Computed values

[r2SCAN] CsLa(SO₄)₂ (102̄) [P2₁/c, #14], terminated by 2 O over O: occupied surface-state energy relative to the VBM = 0.32 eV, direction-averaged surface stress (tensile positive) = 0.6 N/m
[r2SCAN] Rb2Zn3S4 [Ibam], (010) surface, ending in Zn over 2 S: occupied surface-state energy relative to the VBM = 0.32 eV, direction-averaged surface stress (tensile positive) = -0.2 N/m
[r²SCAN+rVV10] orthorhombic CsCaI₃ (001), terminated by 2 I over I: occupied surface-state energy relative to the VBM = 0.34 eV, direction-averaged surface stress (tensile positive) = 0.1 N/m
[r²SCAN+rVV10] BaGdAuSe₃ (010) [Cmcm, #63], terminated by a half-occupied layer of Ba over 2 Se: occupied surface-state energy relative to the VBM = 0.17 eV, empty surface state depth below EC = 0.19 eV, direction-averaged surface stress (tensile positive) = -0.3 N/m